Calculated properties

When InV3O8 (#1) is calculated with r2SCAN+U, the energy of formation is -2.25 eV per atom. When Tl3BaV5O15 (#2) is calculated with HSE06, the calculated least direct gap is 3.67 eV. When BiPtSe (#198) is calculated with r2SCAN, the shear modulus is 36 GPa and the Young's modulus is 95 GPa. When O at infinite dilution in Er4WN4 (#129) is calculated with r2SCAN, the heat of solution of O on N's site is -7.65 eV, the heat of solution of O on N's site at saturation is -0.54 eV and the change of volume by one atom of O on N's site is -3.8 Å³. When the (01-12) surface of Au2AlO2 (R-3m) is calculated with r2SCAN, the surface energy is 1.05 J/m². We ran r2SCAN on K2GeAs2 (#72) and found that its energy of formation is -0.52 eV per atom. We ran r2SCAN+rVV10 on LiTlCd2Te4 (I-42m) and found that its energy of formation is -0.52 eV per atom. We ran r2SCAN on Zr3C2Te (#194) and found that its net moment is 0.00 μB per atom.